First-principles data

- low-cristobalite SiO2(101) carrying 4.9 single (Q³) SiOH groups per 100 Å², reaction O-H* + SiMe(OMe)3 + H2O → O-SiMe(OMe)2* + MeOH + H2O (first ligand exchange), A_cell = 1.63 nm²: r²SCAN+rVV10 (remark: so low a frequency is only rough) lower bound on the imaginary frequency of the transition state 156 cm⁻¹